Q: What does DFT (PBE) give for TiMo2NiGe8 (space group Pm) (-2% biaxial strain in the (010) plane)?
A: The near-Fermi-level density of states (DOS, window half-width ≈ 0.4 eV) is 0.357 states/eV per atom, the energy difference ΔE with respect to the unstrained lattice is 10.39 meV atom⁻¹ and the mean in-plane stress σ∥ (positive = tensile) is -5.082 GPa.

Q: What does PBE+D3 give for Ag5CuSn2 (space group Pmm2) (+6.75% shear strain between [010] and [100])?
A: The near-Fermi-level density of states (DOS, window half-width ≈ 0.2 eV) is 0.288 states/eV per atom.

Q: What does DFT (PBEsol) give for NaKHgTe2 (space group P-4m2) (remark: without LO-TO splitting)?
A: The maximum zone-center phonon frequency (no LO-TO splitting) is 158 1/cm.

Task: estimate the DFT (PBEsol) result for orthorhombic MgGeN2 (space group Pna21) (+0.75% uniaxial strain along [001]).
Answer: energy difference ΔE with respect to the unstrained lattice 0.448 meV atom⁻¹ and uniaxial stress σ (positive in tension) 1.757 GPa

Task: estimate the DFT (r2SCAN) result for In5P2As3 (space group Imm2).
Answer: volume per atom 27.4 Å3/atom

Q: What does PET-OMat-S (machine-learned potential) give for InGa3Al2N6 (space group Cm)?
A: The arithmetic mean of the Voigt and Reuss shear moduli is 99.20 GPa and the Young's modulus E in the Hill approximation is 247.8 GPa.

Q: What does DFT (r2SCAN) give for PdNiGe4 (space group R-3m)?
A: The density is 7.550 g/cm^3, the mean nearest-neighbor separation is 2.480 angstrom, the cell length a is 4.101 angstrom, the unit-cell edge length c is 20.65 angstrom and the ⟨d⟩ from the Pd site to its 8 NNs is 2.589 angstrom.

Q: What does DFT (PBE) give for InGaPSb (space group Pm) (-1.5% biaxial strain in the (001) plane)?
A: The cell length a is 6.982 angstrom, the b-axis lattice constant is 4.206 angstrom, the unit-cell edge length c is 7.521 angstrom, the density is 5.072 g/cm^3, the mean nearest-neighbor separation is 2.518 angstrom and the distance from gallium to the closest atom in its first coordination shell is 2.384 angstrom.

Q: What does rev-vdW-DF2 give for CrMoO6 (space group Amm2)?
A: The volume per atom is 12.2 Å3/atom.

Q: What does DFT (PBEsol) give for NiIn2S4 (space group Fd-3m) (-1.5% uniaxial strain along [111])?
A: The net magnetization is 0.17 μ_B/atom.

Task: estimate the DFT (PBEsol) result for In3GaN4 (space group P3m1).
Answer: volume per atom 14.5 Å3/atom

Task: estimate the rigid-ion Morse (force field) result for MgZnO2 (space group P-3m1) (+2.4% uniaxial strain along [11-20], other dimensions held).
Answer: energy difference ΔE with respect to the unstrained lattice 5.099 meV atom⁻¹ and uniaxial stress σ (positive in tension) 7.112 GPa

Task: estimate the DFT (r2SCAN) result for WGeO4 (space group Pnna) (-0.5% biaxial strain in the (010) plane).
Answer: calculated E_gap 1.35 eV

Task: estimate the SevenNet-l3i5 (machine-learned potential) result for CrNbO4 (space group I-4m2) (+0.5% biaxial strain in the (110) plane).
Answer: energy difference ΔE with respect to the unstrained lattice 0.306 meV atom⁻¹ and mean in-plane stress σ∥ (positive = tensile) 0.797 GPa

Task: estimate the DFT (PBE) result for InGa3Sb4 (space group I-42m) (Fmm2 order) (remark: doubtful: it includes the strain energy of another functional's geometry).
Answer: total-energy difference E − E(ordered P-4m2) -1.456 meV atom⁻¹

Q: What does hybrid DFT (HSE06) give for Li2TaPO6 (space group P4/m)?
A: The calculated E_gap is 3.36 eV.